Calculated properties

An O atom (in CO; bonded to C; one of 2 alike) of the adsorbed product of the step Co(C5H5)(CO)* → Co(C5H5)* + CO* (earlier: CoCp(CO)2 dissociates at its bond to CO) on adsorbate-free Co(0001) (surface coverage 1.19 nm⁻²) was studied in PBEsol ΔSCF on r2SCAN+rVV10 geometries (remark: not checked against measurements; the product may have lower forms), where its core-level O 1s binding-energy shift (relative to O bonded to C in gaseous CoCp(CO)2, after adding the adsorbate-free surface's work function) equals -1.94 eV.

An O atom (bonded to N of the surface) of reacted O3 (split into OH (with H from the slab, on Si), O (on Si) and O (on N)) on β-Si3N4(0001) with 6.0 Si-H and 6.0 NH per nm² (coverage 0.67 per nm²) was studied in r2SCAN ΔSCF on r2SCAN+rVV10 geometries (remark: not checked against measurements; other products may be lower; less sure, as electrons probably drifted into a level that the hole pulls down), where its core-level O 1s binding-energy shift (relative to O bonded to O in gaseous O3) equals -4.98 eV and its final-state (screening) part of the O 1s shift (relative to O bonded to O in gaseous O3) equals -3.52 eV.

Within HSE06 ΔSCF on r2SCAN+rVV10 geometries, a surface O atom (bonded to H and 2 La, and to Ta of the adsorbate; donating an H bond to O; level with the adsorbate-free surface's top heavy atom) beside the adsorbed product of the step O-H* + Ta(NtBu)(NEt2)3 → O-Ta(NtBu)(NEt2)2* + HNEt2 on hydroxylated hexagonal La2O3(0001), with 10.0 OH per nm² (coverage 0.83 per nm²) (remark: its lab check passed, but had no case like this; one of several forms of this termination; the surface is metastable, as it has a lower form; the substrate's O line converged slowly; the product may have lower forms; a little less sure, as it converged slowly) is found to have a core-level O 1s binding-energy shift (relative to the substrate's own line) of 2.52 eV.

Within LAK ΔSCF on r2SCAN geometries, an O atom (neighbours In at 2.05 Å (which has 4 O), In at 2.11 Å (5 O), In at 2.23 Å (5 O); 2.37 Å from the defect) at an O vacancy holding one H (charge -1; as H on metal; the missing O was bonded to 4 In; nearest metals In at 1.7 Å, In at 1.9 Å, In at 2.6 Å, In at 2.6 Å and In at 4.0 Å) in amorphous multicomponent oxide with In, Ga and Zn cations in a mole ratio of 10:1:1 (remark: not checked against measurements; a learned potential made the glass; it may ionize in a larger cell; metals trap two of the electrons, and in HSE06 such forms are almost never as stable as charge +1; without the cell's charged background, about 0.2 eV higher per unit of positive charge) is found to have a core-level O 1s binding-energy shift (relative to its element's mean in the defect-free film) of 0.03 eV.

An O atom (neighbours Zn at 2.07 Å (which has 4 O), In at 2.14 Å (6 O), In at 2.18 Å (5 O), In at 2.25 Å (5 O)) in a-InZnO (In:Zn = 2:1) (no defects, quench #3) was studied in HSE06 ΔSCF on r2SCAN geometries (remark: not checked against measurements; a learned potential made the glass), where its core-level O 1s binding-energy shift (relative to its element's mean in the defect-free film) equals 0.38 eV.

An O atom (bonded to Mo; accepting 2 H bonds from O; one of 2 alike) of intact adsorbed MoO2Cl2 on (3OH + H2O)/AlN(0001) with one adsorbate on each top-layer Al (surface coverage 1.00 nm⁻²) was studied in HSE06 ΔSCF on r2SCAN+rVV10 geometries (remark: not checked against measurements; the slab has an unscreened polarization field; the surface is metastable, as it has a lower form; less sure, as electrons probably drifted into a level that the hole pulls down), where its core-level O 1s binding-energy shift (relative to O bonded to Mo in gaseous MoO2Cl2) equals -2.04 eV.

Within r2SCAN ΔSCF on r2SCAN+rVV10 geometries, an O atom (bonded to C and Ti, and to Al of the surface; one of 3 alike) of intact adsorbed Ti(OMe)4 on clean α-Al2O3(0001) (surface coverage 0.73 nm⁻²) (remark: not checked against measurements) is found to have a core-level O 1s binding-energy shift (relative to O bonded to C and Ti in gaseous Ti(OMe)4) of 0.58 eV, an initial-state part of the O 1s shift (relative to O bonded to C and Ti in gaseous Ti(OMe)4) of 1.28 eV and a final-state (screening) part of the O 1s shift (relative to O bonded to C and Ti in gaseous Ti(OMe)4) of -0.70 eV.

An O atom (neighbours In at 2.10 Å (which has 5 O), In at 2.14 Å (5 O), In at 2.20 Å (5 O), In at 2.55 Å (7 O)) in a-InZnO (In:Zn = 5:1) (no defects, quench #3) was studied in LAK ΔSCF on r2SCAN geometries (remark: not checked against measurements; a learned potential made the glass), where its core-level O 1s binding-energy shift (relative to its element's mean in the defect-free film) equals 0.13 eV.

Within PBEsol ΔSCF on HSE06 geometries, an O atom (bonded to 3 Al at 1.77 to 1.87 Å; 2.7 Å from the defect's centre; 2.2 Å into the amorphous Al2O3 from the interface) at an O vacancy with added F (charge +1; 0.9 Å into the amorphous Al2O3 from the interface) in a stack of overlayer of Al2O3 on (001)-oriented In0.5Ga0.5As terminated by arsenic atoms (remark: atoms' shifts narrowly missed their lab check; one small model of the interface; the alloy is an ordered stand-in) is found to have a core-level O 1s binding-energy shift (relative to the mean line inside the amorphous Al2O3 without the defect) of 0.81 eV, an initial-state part of the O 1s shift (relative to the mean line inside the amorphous Al2O3 without the defect) of 1.13 eV and a final-state (screening) part of the O 1s shift (relative to the mean line inside the amorphous Al2O3 without the defect) of -0.32 eV.

An O atom (neighbours Zn at 1.92 Å (which has 4 O), Zn at 1.98 Å (4 O), In at 2.12 Å (5 O), In at 2.53 Å (5 O); 2.38 Å from the defect) at an O vacancy with one H 4.1 Å away (charge -1; as H on metal; the missing O was bonded to 2 In and 2 Zn; the metals nearest to the vacant site are Zn at 1.6 Å, In at 1.8 Å, In at 2.5 Å, In at 3.1 Å and Zn at 3.3 Å) in amorphous In-Zn oxide (In:Zn = 1:1) was studied in r2SCAN ΔSCF (remark: not checked against measurements; a learned potential made the glass; metals trap two of the electrons, and in HSE06 such forms are almost never as stable as charge +1; without the cell's charged background, about 0.2 eV higher per unit of positive charge), where its core-level O 1s binding-energy shift (relative to its element's mean in the defect-free film) equals -0.53 eV.

Within HSE06 ΔSCF on r2SCAN geometries, Ge_Y–Ge_Y in cubic O3Y2 (space group Ia-3, cubic) (charge -2, on the Y site with 6 O at 2.25 to 2.33 Å and the Y site with 6 O at 2.28 Å, atom: O with 1 Ge at 1.86 Å and 2 Y at 2.18 to 2.44 Å, 1.9 Å from the defect) (remark: such values missed their lab check) is found to have a core-level O 1s binding-energy shift (relative to the perfect crystal) of -0.93 eV.

Within PBEsol ΔSCF on r2SCAN+rVV10 geometries, an O atom (in AlClHO; bonded to H and Al, and to Hf of the surface) of the adsorbed product of the step O-AlMeCl* + H2O → O-AlCl(OH)* + CH4 (earlier: AlMe2Cl monomer binds at O-H and loses Me as CH4) on hydroxylated monoclinic HfO2(-111), with 2.3 terminal OH and 2.3 bridging OH per nm² (coverage 0.76 per nm²) (remark: not checked against measurements; the product may have lower forms) is found to have a core-level O 1s binding-energy shift (relative to O bonded to 2 H in gaseous H2O) of -2.32 eV.